Computed values

Sr2Pb2ZrSnTi2O12 [I4mm]; PBEsol+U (remark: doubtful: it includes the strain energy of another functional's geometry); energy of mixing from SrPbZrTiO6 and SrPbSnTiO6 in the P4mm structure: -8.966 meV/atom